Compound & Case & Method & Remark & Thermochemical threshold energy at 0 K [eV] \\
\hline
the gas-phase dissociative ionization e⁻ + Fe(CO)3(PH3) → Fe(CO)3 + PH3⁺ + 2 e⁻ & - & ωB97M-V//ωB97X-D3(BJ) & not checked against measurements; a ground state's spin is unsure & 11.00 \\
the gas-phase dissociative electron attachment e⁻ + GeOCl2 → GeOCl⁻ + Cl & - & PBE0-D3(BJ)//ωB97X-D3(BJ) & not checked against measurements & -0.08 \\
BFCl⁺ formation from gas-phase BF$_{2}$Cl (e⁻ + BF$_{2}$Cl → BFCl⁺ + F + 2e⁻) & - & r²SCAN-D4//ωB97X-D3(BJ) & not checked against measurements & 15.07 \\
gas-phase dissociative electron attachment e⁻ + GaPhCl2 → GaCl2⁻ + Ph & - & PBE0-D3(BJ)//ωB97X-D3(BJ) & not checked against measurements & 0.57 \\
the gas-phase dissociative ionization e⁻ + HfCl2(NH2) → HfCl(NH2) + Cl⁺ + 2 e⁻ & - & PBE0-D3(BJ)//ωB97X-D3(BJ) & not checked against measurements; the spin-orbit correction may lower a closed shell slightly too much & 18.27 \\
gas-phase ion-pair formation e⁻ + SiMe3(NHtBu) → SiMe3⁻ + NHtBu⁺ (rearranged) + e⁻ & - & ωB97M-V//ωB97X-D3(BJ) & not checked against measurements & 8.44 \\
gas-phase dissociative ionization e⁻ + NiCpH → NiH⁺ + Cp + 2 e⁻ & - & ωB97M-V//ωB97X-D3(BJ) & not checked against measurements; unsure, as CCSD(T) disagrees & 11.29 \\
gas-phase ion-pair formation e⁻ + WOF4(OMe2) → WF4(OMe2)⁺ + O⁻ + e⁻ & - & B2GP-PLYP-D3(BJ)//ωB97X-D3(BJ) & not checked against measurements & 13.38 \\
gas-phase ion-pair formation e⁻ + MoCl3(OtBu) → MoCl3⁻ + OtBu⁺ (rearranged) + e⁻ & - & B2GP-PLYP-D3(BJ)//ωB97X-D3(BJ) & not checked against measurements & 7.14 \\
gas-phase dissociative ionization e⁻ + Y(iPr-fmd) → Y + iPr-fmd⁺ (rearranged) + 2 e⁻ & iPr-fmd: N,N'-diisopropylformamidinato & ωB97M-V//ωB97X-D3(BJ) & not checked against measurements; an atom's spin-orbit lowering may be too small & 10.19 \\
reaction HfCl(OH)(g) + e⁻ → Hf(OH)⁻(g) + Cl(g) & - & r²SCAN-D4//ωB97X-D3(BJ) & not checked against measurements; the spin-orbit correction may lower a closed shell slightly too much & 5.08 \\
gas-phase dissociative electron attachment e⁻ + PtMe3 → PtMe2⁻ + CH3 & - & B2GP-PLYP-D3(BJ)//ωB97X-D3(BJ) & not checked against measurements & 0.42 \\
gas-phase dissociative electron attachment e⁻ + SnEt2Cl → SnEtCl⁻ + C2H5 & - & ωB97M-V//ωB97X-D3(BJ) & not checked against measurements & 0.01 \\
the gas-phase ion-pair formation e⁻ + GaBr3(thf) → GaBr2(thf)⁺ + Br⁻ + e⁻ & thf: tetrahydrofuran & r²SCAN-D4//ωB97X-D3(BJ) & not checked against measurements & 6.76 \\
gas-phase dissociative ionization e⁻ + Ir(OMe) → Ir⁺ + OCH3 + 2 e⁻ & - & CCSD(T)//ωB97X-D3(BJ) & not checked against measurements; a ground state's spin is unsure & 11.57 \\
Re(NH$_{2}$)⁺ formation from gas-phase ReO(NH$_{2}$) (e⁻ + ReO(NH$_{2}$) → Re(NH$_{2}$)⁺ + O + 2e⁻) & - & B2GP-PLYP-D3(BJ)//ωB97X-D3(BJ) & not checked against measurements & 14.16 \\